Simulation summary

GGA-PBEsol run on Ruddlesden-Popper O4Sr2Ti (I4/mmm), +4.5% strain along the [110] axis, no transverse cell relaxation finished: mean distance to the closest neighbouring atom = 2.122 Å, shortest Sr nearest-neighbour distance = 2.485 Å, longest Sr–X distance (X = first-shell neighbor) = 2.869 Å
GGA-PBEsol run on F6InMn (R-3m) finished: mean distance to the closest neighbouring atom = 1.899 Å, mean distance d_avg of the 6 nearest atoms from the Mn site = 1.805 Å
HSE run on orthorhombic O3SrZr (Pnma), +2.4% strain along the [100] axis, no transverse cell relaxation finished: mean distance to the closest neighbouring atom = 2.190 Å, shortest O nearest-neighbour distance = 2.094 Å, longest O–X distance (X = first-shell neighbor) = 2.122 Å
r²SCAN run on Cu5Pd4 (C2/m), at the lattice parameters of Pd4Ag5 finished: mean distance to the closest neighbouring atom = 2.778 Å, mean distance d_avg of the 12 nearest atoms from the Cu site = 2.838 Å
r2SCAN+D3(BJ) run on Al3In3S2Te4 (Cm), at the lattice parameters of In3Ga3S2Te4 finished: mean distance to the closest neighbouring atom = 2.572 Å, mean distance d_avg of the 4 nearest atoms from the Al site = 2.549 Å
r²SCAN run on Ir2Ta3V (Fmm2), at the lattice parameters of Ta3VCo2 finished: mean distance to the closest neighbouring atom = 2.529 Å, mean distance d_avg of the 10 nearest atoms from the Ir site = 2.555 Å
r²SCAN run on Co2Ga2Sc (I4/mmm), at the lattice parameters of YCo2Ga2 finished: mean distance to the closest neighbouring atom = 2.489 Å, mean distance d_avg of the 16 nearest atoms from the Sc site = 3.144 Å
r²SCAN run on ordered Sc2Si0.5Ge0.5Se (P2/m), at the lattice parameters of Sc4SiGeS2 finished: mean distance to the closest neighbouring atom = 2.666 Å, mean distance d_avg of the 6 nearest atoms from the Se site = 2.730 Å
r2SCAN+rVV10 run on C3Ge2Si4Sn (Imm2), +1% biaxial strain in (100), no Poisson relaxation finished: mean distance to the closest neighbouring atom = 2.032 Å, shortest Si nearest-neighbour distance = 1.807 Å, longest Si–X distance (X = first-shell neighbor) = 1.918 Å
GGA-PBEsol run on Chevrel-phase Mo6S8U, +3% biaxial strain in (10-10), no Poisson relaxation finished: mean distance to the closest neighbouring atom = 2.446 Å, shortest U nearest-neighbour distance = 2.846 Å, longest U–X distance (X = first-shell neighbor) = 2.991 Å
r²SCAN run on Ca3MgMo4O16 (C2), shear strain of +3% between the [001] and [010] directions finished: mean distance to the closest neighbouring atom = 1.886 Å, shortest Mo nearest-neighbour distance = 1.754 Å
GGA-PBEsol run on AlAu2Li (Fm-3m) finished: mean distance to the closest neighbouring atom = 2.700 Å, lattice constant a = 6.234 Å, mean distance d_avg of the 8 nearest atoms from the Li site = 2.700 Å
r²SCAN run on As3F3In2Sc2 (C2), at the lattice parameters of Sc2In2P3F3 finished: mean distance to the closest neighbouring atom = 2.288 Å, mean distance d_avg of the 4 nearest atoms from the As site = 2.619 Å
r²SCAN run on In2O3 (Pbcn), shear strain of +2.4% between the [001] and [010] directions finished: mean distance to the closest neighbouring atom = 2.142 Å, shortest O nearest-neighbour distance = 2.129 Å, longest O–X distance (X = first-shell neighbor) = 2.309 Å
r2SCAN+D3(BJ) run on S4SnZr (C2/m), at the lattice parameters of ZrTiS4 finished: mean distance to the closest neighbouring atom = 2.527 Å, mean distance d_avg of the 6 nearest atoms from the Sn site = 2.537 Å
GGA-PBEsol run on AgCo (R-3m), +1.6% biaxial strain in (0001), no Poisson relaxation finished: mean distance to the closest neighbouring atom = 2.714 Å, shortest Co nearest-neighbour distance = 2.714 Å, longest Co–X distance (X = first-shell neighbor) = 2.717 Å
r²SCAN run on S6Y5 (C2/m), shear strain of +1.12% between the [010] and [001] directions finished: mean distance to the closest neighbouring atom = 2.737 Å, shortest Y nearest-neighbour distance = 2.727 Å, longest Y–X distance (X = first-shell neighbor) = 2.777 Å
r2SCAN+D3(BJ) run on C6NH6Br3 (P2_1/m), -3% biaxial strain in (001), no Poisson relaxation finished: mean distance to the closest neighbouring atom = 1.297 Å, shortest H nearest-neighbour distance = 1.035 Å, longest H–X distance (X = first-shell neighbor) = 1.084 Å
r²SCAN run on Cr4N3Si (P6_3/mmc), at the lattice parameters of Cr4AlN3 finished: mean distance to the closest neighbouring atom = 2.126 Å, mean distance d_avg of the 12 nearest atoms from the Si site = 2.772 Å
HSE06+D3 run on Ga2InSe2Te (P3m1), +2% biaxial strain in (0001), no Poisson relaxation finished: mean distance to the closest neighbouring atom = 2.586 Å, shortest Se nearest-neighbour distance = 2.545 Å, longest Se–X distance (X = first-shell neighbor) = 2.640 Å
GGA-PBEsol run on CoAu2Ga2 (P3m1) finished: mean distance to the closest neighbouring atom = 2.469 Å, lattice constant a = 4.290 Å, lattice parameter c = 5.089 Å, Ga-site bond distance averaged over the first neighbor shell = 2.728 Å
r2SCAN+rVV10 run on MoSe4Sn (Imm2), at the lattice parameters of ZrSnSe4 finished: mean distance to the closest neighbouring atom = 2.567 Å, mean distance d_avg of the 8 nearest atoms from the Mo site = 2.732 Å
HSE run on Na3PS4 (Pmn2_1), at the lattice parameters of Na3PSe4 finished: mean distance to the closest neighbouring atom = 2.353 Å, S-site bond distance averaged over the first neighbor shell = 2.058 Å
GGA-PBEsol run on NaO4Re (I4_1/amd) (remark: doubtful) finished: mean distance to the closest neighbouring atom = 1.841 Å